Computed values

We ran r²SCAN+U on PbNi7B16O32 in C2, monoclinic and found that its net moment is 0.0 μB/atom.